DFT results

r2SCAN gives Sr₃Pt on amorphous SiO₂ (remark: a learned potential made the glass) a Φm,eff of 2.892 eV and a vacuum work function of the electrode cleaved from the insulator of 2.566 eV.
r2SCAN+rVV10 with HSE06 band edges predicts that TiO₂(001) (brookite structure) covered by Cu(001) has a Schottky barrier to the conduction band of 0.52 eV.
r2SCAN gives the In₂AsP(001)/Ta interface an interfacial energy of -0.50 J/m².
HSE06 predicts that Si→Bi substitution at the Ti₅Si₃(101̄1)/Si(001) junction interface (1.69×10¹⁴ atoms/cm²) (remark: another sort of site lies lower; the contact is strongly strained; a lone dopant may differ; an idealized interface; the same calculation in r2SCAN failed its lab check) has an E(Si site, interior of Si) − E(main interface site) of 0.88 eV, a solute energy relative to the main interface site (Si site, third atomic layer on the Si side) of 0.00 eV, an E(Si site, 1st atomic layer of Si) − E(main interface site) of 0.12 eV and an E_rel (Si site, Ti₅Si₃ interior, main interface site = 0) of 1.39 eV.
r2SCAN gives crystalline NbTaC₂ on amorphous HfO₂, with 7 interfacial O atoms per nm² (remark: a learned potential made the glass) a vacuum work function of the electrode cleaved from the insulator of 5.375 eV.
r2SCAN with HSE06 band edges predicts that the Si(001)/Hf₅Si₃ interface, with Be segregation (remark: this method failed its lab check) has a Schottky barrier to the conduction band of 0.36 eV and a Schottky barrier to the valence band of 0.76 eV.
r2SCAN gives N in place of As or P at the interface of In0.5Al0.5As on InP(001) (1.43×10¹⁴ per cm²) an E(solute at interface) − E(solute in bulk InP) of -0.32 eV, an E(solute at interface) − E(solute in bulk In₀.₅Al₀.₅As) of 0.23 eV, a partitioning energy (bulk In₀.₅Al₀.₅As minus bulk InP) of -0.54 eV and a band offset shift (In₀.₅Al₀.₅As − InP) of -0.01 eV.
r2SCAN+rVV10 predicts that LaZn₅(101̄0) [P6/mmm] grown on CaSe(100) [Fm3̄m] (remark: this method failed a lab check: work of separation) has a work of separation W_sep of 0.92 J/m².
r2SCAN gives crystalline Ag₃Os on amorphous ZrO₂, with 2 interfacial O atoms per nm² (remark: a learned potential made the glass; this method failed its lab check) a Φm,eff of 4.734 eV.
r2SCAN gives PdSn on InAlP2(110) an interfacial energy of 0.77 J/m².
r2SCAN+rVV10 gives As₂Se₃(010) [P2₁/c] grown on SrSiO₃(111̄) [C2/c] a work of separation W_sep of 0.29 J/m², a smallest cross-interface atomic separation of 2.12 angstrom and a potential step due to the interface dipole of 0.24 eV.
r2SCAN+rVV10 with HSE06 band edges predicts that the HfSe₂(0001) [P3̄m1]/SrCO₃(100) [Pnma] interface has a valence band lineup (HfSe₂ measured from SrCO₃) of 1.25 eV and a conduction band lineup (HfSe₂ measured from SrCO₃) of -4.15 eV.
r2SCAN+rVV10 with HSE06 band edges gives the InSe(0001) [P6̄m2]/BaHI(001) [P4/nmm] interface a valence band lineup (InSe measured from BaHI) of 0.61 eV and a conduction band lineup (InSe measured from BaHI) of -1.78 eV.
r2SCAN+rVV10 predicts that monolayer SnS on NiAl(110) has an ideal work of separation (unrelaxed) of 1.070 J/m², an interlayer distance of 2.533 angstrom, a WF of the contact of 4.894 eV and a vacuum level change (sheet-covered minus bare surface) of -0.688 eV.
r2SCAN+rVV10 gives Pm-3m TiRe(110) on Ia-3 Lu2O3(110) (remark: this method failed a lab check: work of separation) a work of separation W_sep of 1.64 J/m².
HSE06 predicts that the BeTe(110) [F4̄3m]/AlInP₂(100) [P4̄m2] [zincblende (110)] interface, fit 3 (remark: this method missed its lab check) has a valence band lineup (BeTe measured from AlInP₂) of 0.30 eV and a conduction band lineup (BeTe measured from AlInP₂) of 0.49 eV.
r2SCAN predicts that the ZnTe(001)/Mo₃Ge interface has an interfacial energy of 1.72 J/m².
HSE06 with spin–orbit coupling predicts that the In₀.₄₃₇₅Al₀.₅₆₂₅As₀.₈₁₂₅Sb₀.₁₈₇₅–In₀.₂₅Al₀.₃₇₅Ga₀.₃₇₅Sb heterointerface, coherently strained to (001)-oriented GaSb has a conduction band lineup (In₀.₂₅Al₀.₃₇₅Ga₀.₃₇₅Sb measured from In₀.₄₃₇₅Al₀.₅₆₂₅As₀.₈₁₂₅Sb₀.₁₈₇₅) of 0.521 eV, a valence band lineup (In₀.₄₃₇₅Al₀.₅₆₂₅As₀.₈₁₂₅Sb₀.₁₈₇₅ measured from In₀.₂₅Al₀.₃₇₅Ga₀.₃₇₅Sb) of -0.566 eV, a calculated Eg(In₀.₄₃₇₅Al₀.₅₆₂₅As₀.₈₁₂₅Sb₀.₁₈₇₅) of 0.977 eV and a calculated Eg(In₀.₂₅Al₀.₃₇₅Ga₀.₃₇₅Sb) of 0.932 eV.
r2SCAN predicts that ScZn12 on 6H-SiC(000-1) has an interfacial energy of 1.78 J/m².
r2SCAN+rVV10 with HSE06 band edges predicts that Tl(0001) [P6₃/mmc] on SiO₂(001) [P4₁2₁2] (remark: this method failed a lab check: a barrier's change between two metals on one substrate) has a Schottky barrier to the conduction band of 3.25 eV and a Schottky barrier to the valence band of 4.30 eV.
r2SCAN+rVV10 gives P2/c InNbO4(110) on F-43m CdSe(110) a work of separation W_sep of 0.52 J/m², a smallest cross-interface atomic separation of 2.24 angstrom and a potential step due to the interface dipole of -0.19 eV.
r2SCAN with HSE06 band edges predicts that the BeTe(001)/PtGe₂ interface (remark: this method failed a lab check: a barrier's change between two contacts on one III–V crystal; this method failed a lab check: a barrier's change between two nitrides or other such compounds on Si or Ge) has a Schottky barrier to the conduction band of 1.88 eV and a Schottky barrier to the valence band of 0.53 eV.
r2SCAN+rVV10 predicts that LaGaO₃(120) (orthorhombic perovskite structure) covered by Cu(111) (remark: this method failed a lab check: a work of adhesion's change between two substrates) has a work of separation W_sep of 1.08 J/m², an effective work of adhesion min(W_sep, 2γ_metal) of 1.08 J/m² and an equilibrium contact angle of 115 degrees.
r2SCAN+rVV10 predicts that Fd-3m LiZn(111) on P63/mmc Ti3Al(0001) has a work of separation W_sep of 2.17 J/m², a smallest cross-interface atomic separation of 2.55 angstrom and a contact potential difference of -1.39 eV.